First-principles data

Crystal & Space group & System & Theory & Remark & Result \\
\hline
ZrNi$_2$In$_5$ & I4/mmm & (100) surface plane, 8.6 Å thick film & hybrid DFT (HSE06) & - & work function 4.29 eV \\
TaFe4Al3 & P4/mmm & neutral Ta-on-Al antisite (next to 5 Al, 8 Fe and 1 Ta), 32-atom cell & BEEF-vdW & - & mean density of states in a window of roughly ±0.4 eV centred on E$_F$ 0.719 states/eV per atom; degree of spin polarisation around E$_F$ -42.51 %; net spin magnetisation per cell 4.698 Bohr magnetons; highest spin magnetic moment among all atomic sites 1.036 Bohr magnetons \\
Cs$_2$SnSb$_2$ & C2/c & neutral antimony vacancy, 30 atoms per supercell, pure elements as reference & DFT (PBEsol) & - & formation energy E$_f$ 0.91 eV \\
MgHfSn$_2$ & R$\bar{3}$m & (10$\bar{1}$0) surface plane, 8.6 Å thick film & r2SCAN+SOC & - & work function 3.83 eV \\
Sc6As4SeS & C2 & - & vdW-DF-cx & doubtful: it includes the strain energy of another functional's geometry & enthalpy of mixing ΔH$_{mix}$ from the C2/c end members Sc$_3$As$_2$Se and Sc$_3$As$_2$S 1.021 meV per atom \\
β-SrCN2 & R-3m & (10-10) surface, 6.8 Å film & TASK & - & E$_{vac}$ − E$_{CBM}$ 1.16 eV \\
WAl$_4$ & Cm & - & DFT (r2SCAN) & - & mean density of states in a window of roughly ±0.4 eV centred on E$_F$ 0.305 states/eV per atom \\
CoVO$_4$ & C2/m & - & DFT (r2SCAN) & doubtful & electron effective mass 1.45 m0 \\
Nb$_4$Rh$_4$AsP$_3$ & Pm & - & DFT (PBEsol) & - & ΔE$_f$ -0.91 eV per atom \\
V$_2$HfTa$_2$C$_5$ & R3m & carbon-site silicon (next to 3 Hf and 3 Ta), 1 out of 20 & DFT (r2SCAN) & - & substitution energy 4.50 eV \\
MgBeSn$_2$As$_4$ & I$\bar{4}$ & - & r2SCAN+D3(BJ) & doubtful & electron effective mass 0.10 m0 \\
La$_6$AlSb$_2$ & P$\bar{6}$2m & - & DFT (PBEsol) & - & elastic stiffness constant C$_{33}$ 67.85 GPa; elastic stiffness constant C$_{44}$ 21.78 GPa; ν$_H$ 0.346; longitudinal wave velocity of the polycrystalline aggregate 3.373 km/s; transverse elastic wave velocity in the polycrystal 1.636 km/s; Debye temperature from elastic constants 174.5 K \\
MoCoNi$_2$Si$_5$ & Imm2 & (100) surface plane, 3.8 Å thick film & DFT (LDA) & - & work function 4.85 eV \\
Y2Sc5InN8 & P4/mmm & neutral N vacancy (next to 1 In, 4 Sc and 1 Y), 32-atom cell, from the pure elements & DFT (r2SCAN) & - & formation energy E$_f$ 3.26 eV \\
AuCu$_2$Zn & I$\bar{4}$m2 & - & DFT (PBEsol) & - & volume per atom 13.3 A^3/atom \\
Cs$_2$AuBi & Cmcm & bismuth-site phosphorus, 1 out of 8 & DFT (PBEsol) & - & substitution energy -0.09 eV \\